## h-BN (P6$_{3}$/mmc), under biaxial strain of -3% in the (0001) plane
DFT-LDA results
strain-induced change in total energy: 60.73 meV per atom
mean in-plane normal stress in the tension-positive convention: -39.59 GPa